When the dissociation of adsorbed CH₃CH(CH₃)OH into adsorbed CH₃C(CH₃)OH and H on Mo(110) with 1.7 preadsorbed ethylbenzene molecules per nm² (1.75 nm² cell, PhEt: ethylbenzene) is calculated with rev-vdW-DF2 (remark: this method missed its lab check on clean surfaces' barriers; the search may have missed a lower arrangement of the layer; the clean surface's cell may differ in width), the ΔΔE_TS (covered − clean, each vs. gas phase) is 0.31 eV.
We ran rev-vdW-DF2 on the reaction Ru(CH2CHCHCH2)(PhEt)* → Ru(CH2CHCHCH2)* + PhEt* on Ru(10-15) precovered with 5.9 NH per nm² (1.69 nm² cell, PhEt: ethylbenzene) (remark: this method missed its lab check on clean surfaces' barriers; the barrier may be far too high, as the path may not begin at the reactant's lowest pose; the layer rearranges into a higher form than its reference, and a lower one may exist; the search may have missed a lower arrangement of the layer; the clean surface's value is doubtful) and found that its ΔΔE_TS (covered − clean, each vs. gas phase) is 2.49 eV.
We ran r2SCAN+rVV10//rev-vdW-DF2 on the reaction HCOOH* → COOH* + H* on Ir(111) precovered with 7.8 Cl per nm² (1.03 nm² cell) (remark: the same calculation in rev-vdW-DF2 missed its lab check on clean surfaces' barriers; the layer rearranges into a higher form than its reference, and a lower one may exist; the search may have missed a lower arrangement of the layer; it binds differently on the clean surface) and found that its ΔΔE_TS (covered − clean, each vs. gas phase) is 0.44 eV.